MnIrCoNi5 (Pmmm, #47) by PBE (remark: doubtful: it includes the strain energy of another functional's geometry) -> heat of formation -0.01 eV/atom
Ti3CoSi3Ge (Pm, #6) by PBE -> heat of formation -0.51 eV/atom
BiRuO3 (R3c, #161) by PBE -> heat of formation -0.93 eV/atom
LiMnAs (P4/nmm, #129) by PBE -> heat of formation -0.46 eV/atom
Na3AuI4 (R-3m) by PBE -> heat of formation -0.98 eV/atom
Hf2Ta3C5 (C2/m) by rVV10 (remark: doubtful: it includes the strain energy of another functional's geometry) -> heat of formation -0.75 eV/atom
TaWCo6 (P-6m2, #187) by PBE -> heat of formation -0.16 eV/atom
Pt3Pd3Si2 (Pmmm, #47) by r2SCAN (remark: doubtful: it includes the strain energy of another functional's geometry) -> heat of formation -0.37 eV/atom